DFT results

Compound & Symmetry & Method & Shear modulus [GPa] & Young's modulus [GPa] \\
\hline
orthorhombic Hg$_{2}$CdO$_{3}$ & Ama2 & r2SCAN+rVV10 & 13 & 36 \\